Calculated properties

Compound & System & Theory & Remark & Solution energy (taking up rutile GeO2 and giving off monoclinic ZrO2) [eV per Ge] & Change on doping in the vacuum-level step (face near the dopants minus far face) [eV] \\
\hline
free-standing (111) slab of monoclinic (P21/c) ZrO$_2$ with 6 cation layers & bare, doped with 1 Ge for Zr per 49 Å² cell, dopants in the second cation layer & LDA on r2SCAN+rVV10 geometries & not checked against measurements & 0.754 & 0.12 \\